First-principles data

DFT-LDA predicts that the (001) facet of silicon (9.5 Å film, hydrogen-capped) has an electron affinity (EA) of 4.02 eV. PBE+D3(BJ) gives the (110) surface of NaAgO (F-43m) (6.0 Å film) an electron affinity (EA) of 3.50 eV. GGA-PBE predicts that the (110) facet of ordered Sn0.5Ge0.5 (#216) (10.8 Å film, hydrogen-capped) has an electron affinity (EA) of 3.91 eV. HSEsol gives a 2D sheet of cadmium chloride (under +0.8% of biaxial strain in its plane) an electron affinity (EA) of 3.58 eV. PW91 gives a 2D sheet of beta-triniobium octabromide (2 layers) an electron affinity (EA) of 4.13 eV. r²SCAN gives the (001) facet of rutile titanium dioxide (#136) (8.8 Å film) an electron affinity (EA) of 3.76 eV. Experiment gives TiO2 (rutile, P42/mnm) an electron affinity of 3.9 eV (approximate). GGA-PBEsol gives a sheet of Hf2SnS3Se3 an electron affinity (EA) of 5.48 eV. PBE+D4 predicts that the (110) facet of sodium chloride (4.0 Å film) has an electron affinity (EA) of 2.09 eV. In the lab, NaCl (rock salt, Fm-3m) shows an electron affinity of 0.5 eV (single crystal, from lowering of Na work function at Na colloids in NaCl, photoconductivity versus photoemission threshold). PW91 predicts that the (10-10) facet of wurtzite copper(I) iodide (3.6 Å film) has an electron affinity (EA) of 2.37 eV. In experiments on CuI (F-43m), the electron affinity is 3 eV. GGA-PBEsol predicts that the (10-10) surface of 2H-SiC (P63mc) (13.3 Å film, hydrogen-capped) has an electron affinity (EA) of 2.48 eV. GGA-PBE predicts that a 2D sheet of boron nitride (#187) (3 layers) has an electron affinity (EA) of 1.36 eV. Experimentally, BN (cubic, F-43m) has an electron affinity of -0.3 eV. optB88-vdW gives the (11-20) surface of TiSiC2 (P63mc) (8.0 Å film) an electron affinity (EA) of 3.68 eV. HSE06@PBE predicts that the (010) facet of AlGa2In2P5 (#8) (7.9 Å film) has an electron affinity (EA) of 3.80 eV. PBE+D3 gives the (010) facet of ordered Ga0.5Al0.5N (#8) (7.9 Å film) an electron affinity (EA) of 3.47 eV. r²SCAN gives a sheet of TiPtSe2Te2 (Cm) (3 layers) (remark: doubtful) an electron affinity (EA) of 4.77 eV. GGA-PBE predicts that the (11-20) facet of barium hafnium sulfide (#156) (8.9 Å film) has an electron affinity (EA) of 2.45 eV. PBE+D3(BJ) predicts that the (100) surface of Ga2InPAs2 (I-4m2) (4.0 Å film) has an electron affinity (EA) of 3.61 eV. GGA-PBE predicts that the (010) facet of ordered Mg0.25Zn0.75O (#38) (7.9 Å film) has an electron affinity (EA) of 5.78 eV. GGA-PBE gives the (110) facet of zinc telluride (15.0 Å film) an electron affinity (EA) of 3.36 eV. Experimentally, ZnTe (cubic, F-43m) has an electron affinity of 3.53 eV (298 K). r²SCAN+rVV10 predicts that a 2D sheet of Hf2Se6Ti (#12) (1 layer) has an electron affinity (EA) of 5.35 eV. TPSS predicts that the (111) facet of beta-lead fluoride (13.8 Å film) has an electron affinity (EA) of 2.14 eV. GGA-PBE predicts that a 2D sheet of 2H-SSeW (3 layers) (remark: doubtful) has an electron affinity (EA) of 5.20 eV. HSE06@PBE predicts that a 2D sheet of BiSb3Se5Te has an electron affinity (EA) of 4.62 eV. PBE+D3(BJ) predicts that a 2D sheet of rhombohedral antimony telluride (1 layer) has an electron affinity (EA) of 4.14 eV. DFT-LDA gives the (010) surface of In3GaSb4 (Cm) (4.6 Å film) an electron affinity (EA) of 4.04 eV. r²SCAN predicts that the (11-20) facet of AsGa4P2Sb (#160) (8.0 Å film) has an electron affinity (EA) of 4.02 eV. r²SCAN+D3(BJ) predicts that a 2D sheet of Hf2S6Ti (#12) (2 layers) has an electron affinity (EA) of 5.62 eV. PBE+D3(BJ) predicts that the (0001) facet of trigonal tellurium (6.0 Å film) has an electron affinity (EA) of 4.89 eV. Experimentally, Te (P3121) has an electron affinity of 4.6 eV. HSE06@PBE gives a sheet of LiOH (P4/nmm) (2 layers) an electron affinity (EA) of 0.89 eV. GGA-PBEsol predicts that the (101) facet of AlKTe2 (#140) (5.3 Å film) has an electron affinity (EA) of 2.31 eV. HSE06@PBE gives the (110) facet of beta-platinum(II) iodide (10.3 Å film) an electron affinity (EA) of 4.75 eV. r²SCAN predicts that a sheet of Sn2GeSe6 (C2/m) (1 layer) has an electron affinity (EA) of 5.47 eV.